Computed values

arsenopyrite-type RuSbTe in P21/c by strained cells' levels (r²SCAN, without spin-orbit coupling) → conduction-band deformation potential 2.9 eV